At the DFT-r2SCAN level, Mg2CuGa3 (Pmm2) shows a nearest neighbours (Cu–Ga) of 2.41 Å, a nearest neighbours (Ga–Ga) of 2.51 Å, a nearest neighbours (Mg–Ga) of 2.82 Å and a nearest neighbours (Mg–Cu) of 2.83 Å.